crystal & space group & system & theory & E − E$_{ref}$ (LDA, ref: lower-energy structure in the trial report) [meV per atom] \\
\hline
CO2 & I-42d & compare: structure & LDA against the same structure relaxed again & 166 \\